Calculated properties

r²SCAN on HSE06 geometries predicts that Li on the Zn site paired with an O monovacancy in monoclinic IGZO (InGaZnO₄) (P2/m) (Ga and Zn ordered in rows, charge 0, spin 1/2, on the O site with 3 In and 1 Zn at a mean 2.12 Å, about Cs symmetry, nucleus: In with 5 O at 2.13 to 2.19 Å, with the most spin) (remark: this charge is never the stable one) has a quadrupole coupling eQVzz/h of ¹¹⁵In of 161 MHz and a net spin on the atom (in its Voronoi cell) of 0.162 electrons.

DD-PBE0 on HSE06 geometries predicts that Ni on the In site in cubic indium(III) oxide (charge 0, spin 1/2, on the In site with 6 O at a mean 2.18 Å, about Ci symmetry, nucleus: In with 6 O at 2.13 to 2.24 Å, 3.27 Å from the atom with the most spin, mean of 2 alike) has a quadrupole coupling eQVzz/h of ¹¹⁵In of 137 MHz and a net spin on the atom (in its Voronoi cell) of 0.001 electrons.